Simulation summary

r2SCAN ΔSCF on r2SCAN+rVV10 geometries predicts that a surface Ga atom (bonded to 3 O, and to N of the adsorbate; 1.2 Å below the adsorbate-free surface's top heavy atom) beside the adsorbed product of the step O-Zr(NEtMe)3* + H2O → O-Zr(NEtMe)2(OH)* + HNEtMe (earlier: Zr(NEtMe)4 binds at O-H and loses NEtMe as HNEtMe) on amorphous InGaZnO4 bearing 6.9 OH groups per square nanometer (coverage 0.86 per nm²) (remark: its lab check passed, but had no case like this; one small patch, and a learned potential made the glass; the surface is metastable, as it has a lower form; its calibration, in a metal, may not carry over; the product may have lower forms) has a binding energy Eb of the gallium 2p3/2 level with respect to the vacuum level of the surface without adsorbates (calibrated to one measured line) of 1122.06 eV.